Simulation summary

Al8Ni [I4/mmm, tetragonal] by r²SCAN -> stiffness matrix element C11 147 GPa, stiffness matrix element C12 89.9 GPa, stiffness matrix element C13 77.8 GPa, stiffness matrix element C33 166 GPa, stiffness matrix element C44 44.4 GPa, stiffness matrix element C66 50.4 GPa
YTl3Se3 [P2_1/m, monoclinic] by r2SCAN+rVV10 -> energy above the convex hull 8 meV/atom, crystal binding energy relative to isolated atoms 3.88 eV per atom, volumetric mass density 7.11 g/cm^3, ΔEf with SOC -1.041 eV per atom
Al2Sr5Si2N8 [Pbcn, orthorhombic] by HSE -> calculated electronic band gap 3.72 eV
AlCu2S3 [Cc, monoclinic] by r²SCAN -> wavelength of the dip in reflectivity 670 nm, reflectance at the dip minimum 5 %
La4Y5Sc2 [C2/m] by r²SCAN -> DOS(EF) 1.45 per eV per atom
AlGa8Pt6 [R-3, rhombohedral] by r²SCAN -> DOS(EF) 0.21 per eV per atom
SrY2PdO5 [P4/mbm] by r²SCAN -> E_form -2.94 eV per atom
PbN2H6F2 [C2/m, monoclinic] by r2SCAN+rVV10 -> cell volume per atom 10.8 Å3/atom
LaAuZn [P63/mmc] by r²SCAN -> volume-specific absorption cross-section σ_abs/V of a small sphere in H₂O (400–700 nm) 30 μm²/μm³, volume-specific absorption cross-section σ_abs/V of a small sphere in H₂O (700–1350 nm) 4.3 μm²/μm³
AuPt3As8 [R-3, rhombohedral] by r²SCAN -> Im ε_inter at ħω = 3 eV 25, Im ε_inter at ħω = 5 eV 11
Sr2Ni5B4 [C2/m] by r²SCAN -> Sr 4d partial density of states at the Fermi level per eV per Sr atom 0.18, Ni 3d partial density of states at the Fermi level per eV per Ni atom 0.51, B 2p partial density of states at the Fermi level per eV per B atom 0.26
AlMn3 [Fm-3m, cubic] by r²SCAN -> reflectance at 450 nm 42 %, reflectance at 550 nm 34 %, reflectance at 633 nm 37 %, reflectance at 650 nm 39 %
Cs2AgHgF6 [I4/mmm] by r²SCAN -> EFG tensor eigenvalue Vzz for Cs -0.43 ×10²¹ V/m², ηQ(Cs) 0.00, magnitude of the Cs quadrupole coupling constant 0.036 MHz, highest nuclear quadrupole resonance frequency of cesium 0.008 MHz, EFG tensor eigenvalue Vzz for Ag -10.2 ×10²¹ V/m², ηQ(Ag) 0.00
Ni2YB [P6_222, hexagonal] by r²SCAN -> plasma energy 1.89 eV, Fermi velocity vF (rms) 2.54 ×10⁵ m/s, product of resistivity and mean free path 37.8 ×10⁻¹⁶ Ω m², lowest Drude plasma frequency 1.68 eV, maximum Drude plasma frequency 2.25 eV, ρ0λ along the best axis 27.6 ×10⁻¹⁶ Ω m²
In2Mg6Ba [P4/mmm, tetragonal] by r²SCAN (remark: metallic, and in good metals electrons carry most of the heat) -> B/G 1.70, P-wave velocity VP 4.31 km s⁻¹, shear sound velocity 2.47 km s⁻¹, Debye sound velocity vD 2.75 km s⁻¹, θ_Debye 274 K, amorphous limit of the lattice thermal conductivity 0.58 W/m·K
Pb2Ga(SeO3)2BrF2 [P21] by r²SCAN -> energy above the convex hull 0.0 meV/atom, crystal binding energy relative to isolated atoms 3.92 eV per atom, volumetric mass density 6.26 g/cm^3, ΔEf with SOC -1.460 eV per atom